Computed values

Compound; Symmetry; Case; Method; Remark; Cell volume per atom [A^3/atom]
Mn3HgS4 (manganese mercury sulfide); Pmm2, no. 25; -; DFT-HSE06; not the ground state; 23.5
CoAgCu3 intermetallic; R3m, no. 160; -2% (0001) biaxial strain; EAM (force field); -; 12.7
Nb2CSe2; P-3m1, no. 164; -; HSE06+D3(BJ); -; 16.0
NbMoRuCo intermetallic; F-43m, no. 216; -2.4% strain applied along the [111] axis; DFT-PBEsol; -; 13.9
hafnium monosulfide; P6_3/mmc, no. 194; -; LAK; -; 17.3
Sc2InSe (scandium indium selenide); R-3m, no. 166; -3% strain applied along the [11-20] axis; DFT-PBEsol; -; 21.5
PbSn4S2Te3; I4/mmm; -; DFT-r2SCAN; -; 30.1
Hf4GaO8; F-43m; -; HSE03; -; 15.1
Zn4ScAlO7; P63/mmc; -; MACE-MPA-0 (machine-learned potential); -; 11.7
LaAlSe2 (lanthanum aluminum selenide); Cm, no. 8; P = 1.5 GPa; DFT-HSE06; -; 24.1
AlGa3NP3; R3m, no. 160; -; GFN1-xTB (tight binding); -; 20.0
MgCo2 intermetallic; Fd-3m, no. 227; parallel magnetic moments; WC; -; 12.9